Simulation summary

1. CaPbSn2Te3S (C2/m): r2SCAN (remark: doubtful: the cell and its end members may not have kept one structure) energy of mixing from CaPbSn2Te4 and CaPbSn2S4 in the Imma structure 63.30 meV/atom